Simulation summary

[r2SCAN] Hf2As2TeS [Imm2]: total solar absorptance of an opaque surface = 54 %, daylight transmittance of a 10 nm film = 37 %, width of the photon-energy range with hyperbolic dispersion = 0.00 eV, absorptive part ε2 of the interband dielectric function averaged from 800 to 2500 nm = 23
[r2SCAN] Zr2FeCoIr2Al2 [P-4m2]: volume dependence of the magnetic moment, ∂ln m/∂ln V = 1.14, modulus of hydrostatic compression = 197 GPa
[r²SCAN+U] CuRuO3F [P-1]: largest spin magnetic moment in an atom-centered sphere = 1.13 Bohr magnetons
[r²SCAN+rVV10] Tl2RuBr2Cl4 [C2/m]: ΔE to next VB (same spin) = 0.44 eV
[r²SCAN+rVV10] Eu3O(OH)4 [P-3m1]: enthalpy of formation = -2.11 eV atom⁻¹
[r²SCAN+rVV10] RbTaTe3 [P63/mmc]: density of states at the Fermi energy = 0.39 per eV per atom
[r²SCAN+rVV10] Tl3Sc3PaS8 [R-3m]: EFG tensor eigenvalue Vzz for Tl = -7.72 ×10²¹ V/m², (Vxx − Vyy)/Vzz at the Tl site = 0.37, EFG tensor eigenvalue Vzz for Sc = 0.47 ×10²¹ V/m², (Vxx − Vyy)/Vzz at the Sc site = 0.81, magnitude of CQ(Sc) = 2.48 MHz, frequency of the uppermost Sc NQR line = 0.495 MHz
[r²SCAN + spin-orbit coupling] C17H8Fe2O5 [P-1]: VB spin splitting = 0.00 meV, valence-band spin-splitting constant = 0.00 eV Å, conduction-band spin splitting = 0.00 meV, k-linear conduction-band spin-splitting coefficient = 0.00 eV Å
[r2SCAN] MgPtZn4 [F-43m]: bare intraband plasma frequency ħω_p = 2.16 eV, lowest bulk plasmon energy = 13.74 eV, interband absorption onset energy = 0.79 eV, total solar absorptance of an opaque surface = 43 %, daylight transmittance of a 10 nm film = 11 %, absorptive part ε2 of the interband dielectric function averaged from 800 to 2500 nm = 9.6
[r2SCAN] Mg7InSn2 [I4/mmm]: interband part of Im ε(ω) at a photon energy of 3 eV = 19, interband part of Im ε(ω) at a photon energy of 5 eV = 2.7
[r²SCAN+rVV10] LiH2SeI [Pmma]: hydrogen 1s occupation number per atom = 0.7, normalized first moment of the occupied H 1s projected density of states about the VBM = -4.85 eV, selenium 4p occupation number per atom = 4.4, iodine 5p occupation number per atom = 5.6, normalized first moment of the occupied I 5p projected density of states about the VBM = -1.00 eV
[r2SCAN] HfZr [C2/m]: interband part of Im ε(ω) at a photon energy of 3 eV = 18, interband part of Im ε(ω) at a photon energy of 5 eV = 7.1
[r²SCAN+U] LaFeO3 [P4mm]: density of states effective mass for electrons = 13 m0, CB effective density of states at 300 K = 1.2e+21 per cm³, ΔE to next CB (same spin) = 0.00 eV, mh* = 0.93 m0, valence band DOS mass = 7.9 m0, Nv at 300 K = 5.6e+20 per cm³
[r²SCAN+rVV10] SrGdAuTe2Se [Cmcm]: normalized first moment of the occupied Te 5s projected density of states about the VBM = -11.09 eV, tellurium 5p occupation number per atom = 4.8, normalized first moment of the occupied Te 5p projected density of states about the VBM = -2.48 eV, selenium 4p occupation number per atom = 4.9, normalized first moment of the occupied Se 4p projected density of states about the VBM = -3.28 eV
[r2SCAN] FeCu5Al2 [P4/mmm]: total magnetic moment per atom = 0.32 Bohr magnetons per atom
[r2SCAN] SrCu9Si2 [I41/amd]: Drude plasma frequency = 3.93 eV, RMS Fermi velocity = 4.43 ×10⁵ m/s, λ × ρ0 = 15.1 ×10⁻¹⁶ Ω m², lowest plasma frequency ωp = 3.79 eV, maximum plasma frequency = 4.19 eV, product of bulk resistivity and mean free path (ρ0λ) along the optimal axis = 13.5 ×10⁻¹⁶ Ω m²
[r2SCAN] HfTiC2 [R-3m]: average Hf Bader charge = 2.03 e, average Ti Bader charge = 1.81 e, average C Bader charge = -1.92 e
[r2SCAN] La2Pt5Si [Imm2]: EFG tensor eigenvalue Vzz for Si = -1.84 ×10²¹ V/m², (Vxx − Vyy)/Vzz at the Si site = 0.90
[r²SCAN+U] CsCrUO6 [P21/c]: theoretical E_gap = 1.91 eV
[r²SCAN+U] cubic perovskite SrFeO3 [Pm-3m]: average Sr Bader charge = 1.63 e, average Fe Bader charge = 1.97 e, average O Bader charge = -1.20 e
[r2SCAN] Y2B3C [Pmm2]: ρλ product along the least favorable axis = 18.3 ×10⁻¹⁶ Ω m²
[r2SCAN] Rh6IrPd [P4/mmm]: closest Rh–Ir contact distance = 2.67 angstrom, Rh–Rh nearest-neighbor distance = 2.67 angstrom, closest Rh–Pd contact distance = 2.70 angstrom
[r2SCAN] HfAg4 [I4/m]: single-crystal elastic constant C16 = -2.1 GPa
[HSE06] Cu8TeS4 [Cm]: theoretical E_gap = 0.00 eV